First-principles data

Task: estimate the r²SCAN+rVV10 result for titanium(0001) on a scheelite-structured YLF(112) substrate.
Answer: interfacial separation 1.52 angstrom

Q: What does r²SCAN+rVV10 give for Fm-3m lithium fluoride (100) with a Pm-3m strontium titanate (100) overlayer?
A: The work of separation W_sep is 1.34 J/m2, the minimum atom–atom distance between film and substrate is 2.10 angstrom and the interface dipole Δ is 0.541 eV.

Task: estimate the DFT-r2SCAN result for trigonal W3O7 (space group P3).
Answer: average volume per atom 11 A^3/atom

Task: estimate the r²SCAN+rVV10 result for P63/mmc boron nitride (0001) with an I4/mmm molybdenum disilicide (110) overlayer (remark: this method failed a lab check: work of separation).
Answer: work of separation W_sep 0.438 J/m2

Q: What does r²SCAN+rVV10 with HSE06 band edges give for a film of P63/mmc cobalt(0001) on F-43m aluminum antimonide (111)B, fit 2 (remark: this method failed a lab check: a barrier's change between two metals on one substrate)?
A: The n-SBH is 1.09 eV and the p-SBH is 0.466 eV.

Task: estimate the DFT-r2SCAN result for orthorhombic MoHfB2 (space group Amm2).
Answer: formation enthalpy -0.8 eV/atom

Experiment gives the interface of ZnS with GaP a valence band offset of 0.83 eV (GaP's edge is the higher).
Task: estimate the r²SCAN+rVV10 with HSE06 band edges result for F-43m zinc sulfide (110) on top of F-43m gallium phosphide (110).
Answer: barrier height for holes going from the film to the substrate -1.09 eV and barrier height for electrons going from the substrate to the film 0.0994 eV

Task: estimate the r²SCAN+rVV10 result for P-62m Pd2Ge(10-10) with a P63/mmc ruthenium(0001) overlayer.
Answer: work of separation W_sep 3.53 J/m2, minimum atom–atom distance between film and substrate 2.46 angstrom and work function difference (film minus the substrate) 0.441 eV

Task: estimate the r²SCAN+rVV10 result for P-3m1 Li2CeP2(0001) with a P-3m1 magnesium iodide (0001) overlayer.
Answer: work of separation W_sep 0.272 J/m2, minimum atom–atom distance between film and substrate 2.90 angstrom and interface dipole Δ -0.234 eV

Q: What does r²SCAN+rVV10 give for P63/m Ba4Ta2O9(10-12) with an I41/amd hafnium silicate (100) overlayer?
A: The work of separation W_sep is 1.00 J/m2, the minimum atom–atom distance between film and substrate is 2.06 angstrom and the interface dipole Δ is 2.51 eV.

Q: What does r²SCAN+rVV10 with HSE06 band edges give for P63/mmc indium monoselenide (0001) on top of P63/mmc manganese telluride (0001)?
A: The barrier height for holes going from the film to the substrate is -0.153 eV and the barrier height for electrons going from the substrate to the film is -0.0958 eV.

Q: What does r²SCAN+rVV10 give for Pna21 magnesium germanium nitride (010) with a P42/mnm iridium oxide (100) overlayer (remark: this method failed a lab check: work of separation)?
A: The work of separation W_sep is 2.48 J/m2.

Task: estimate the r²SCAN+rVV10 result for Pm-3m potassium tantalate (100) with a Fm-3m copper(100) overlayer.
Answer: minimum atom–atom distance between film and substrate 2.01 angstrom and interface dipole Δ 2.47 eV

Task: estimate the DFT-r2SCAN result for orthorhombic Sc3P(301) surface (space group Pnma).
Answer: vacuum work function 3.2 eV

Q: What does r²SCAN+rVV10 with HSE06 band edges give for Fm-3m lead selenide (100) on top of Pbam lead zirconate (001)?
A: The barrier height for holes going from the film to the substrate is 1.98 eV and the barrier height for electrons going from the substrate to the film is -1.24 eV.

Task: estimate the HSE06+SOC result for GaP0.9375Sb0.0625/Al0.4375Ga0.5625P on AlAs0.0625P0.9375(001).
Answer: barrier height for electrons going from the first layer to the second layer -0.261 eV, barrier height for holes going from the first layer to the second layer 0.466 eV, calculated band gap Eg of the first layer 1.97 eV and calculated band gap Eg of the second layer 2.18 eV

Q: What does DFT-r2SCAN give for monoclinic Hf2ScBiO8 (space group P2)?
A: The average volume per atom is 12 A^3/atom.

Q: What does DFT-r2SCAN give for rhombohedral ZnTi3Hf2B8 (space group R-3m)?
A: The average volume per atom is 10 A^3/atom.

Q: What does r²SCAN+rVV10 give for Y3Si2Te2 (space group P-6m2)?
A: The bulk modulus K is 75 GPa.

Q: What does DFT-r2SCAN give for hexagonal AlNiHf6Sb(20-21) surface (space group P-6) (spin-paired calculation)?
A: The surface formation energy is 2.0 J/m2.

Task: estimate the r²SCAN+rVV10 result for P-4m2 Ga2AsP(112) [zincblende (110)] with an I41/amd titanium dioxide (112) overlayer, fit 2.
Answer: work of separation W_sep 0.303 J/m2, minimum atom–atom distance between film and substrate 1.69 angstrom and interface dipole Δ 0.0286 eV

Task: estimate the r²SCAN+rVV10 result for P63/mmc indium monoselenide (0001) with a P6/mmm ytterbium disilicide (11-20) overlayer (remark: this method failed a lab check: work of separation).
Answer: work of separation W_sep 0.490 J/m2

Task: estimate the r²SCAN+rVV10 with HSE06 band edges result for a film of Pmmn Cu3Sn(100) on F-43m aluminum phosphide (110) (remark: this method failed a lab check: a barrier's change between two metals on one substrate).
Answer: n-SBH 0.630 eV and p-SBH 1.64 eV

Task: estimate the r²SCAN+rVV10 result for Fm-3m potassium hexachloropalladate(IV) (111) with a P63/mmc InGaO3(0001) overlayer.
Answer: work of separation W_sep 0.365 J/m2, minimum atom–atom distance between film and substrate 2.63 angstrom and interface dipole Δ 0.562 eV